Simulation summary

## zirconium sulfocarbide MAX phase (11-20) surface (P6<sub>3</sub>/mmc), d<sub>slab</sub> = 5.1 Å
PBEsol results
average nearest-neighbor distance: 2.316 angstrom
slab thickness between the outermost nuclei: 3.812 angstrom
shortest interatomic distance d<sub>min</sub>: 2.189 angstrom